Computed values

compound, symmetry, system, method, mean density of states in a window of roughly ±0.4 eV centred on E_F [states/eV per atom]
ordered Hf0.5Ti0.5Te2, No. 10, "Bi(Hf) defect, 1 in 4", r2SCAN+D3(BJ), 0.277
Ba1 Bi1 Pt1, No. 187, -, r2SCAN+D3(BJ)-ATM+SOC, 0.602
Si4 Ta1 W1, No. 12, "Sb(Si) defect (next to 5 Si, 4 Ta and 1 W), 1 in 24", hybrid DFT (HSE06), 0.199
Ag1 Ba2 Sr1, No. 160, "neutral H(i) defect, 28-atom cell", HSEsol, 0.962